DFT results

LaCsSeTe (space group R3m) was studied in HSE06, where its incompressibility equals 29 GPa.
Gd3ZrO (space group P-4m2) was studied in r2SCAN, where its incompressibility equals 65 GPa.